DFT results

second transition state of In-O bond breaking during aqueous etching of In2O3 with H3PO4 (modeled by the InCl2(H2O)-OIn(OH)2(H2O) cluster), 3 further explicit waters, etchant at 1 mol/L, a path on which the metal first binds the new group; at this point: In-O breaks and H transfer
functional: ωB97M-V/SMD//B3LYP-D4
In–O(leaving group) Wiberg bond index: 0.16
IAO charge on the central In atom: 1.30 e
leaving O atom charge (IAO): -0.76 e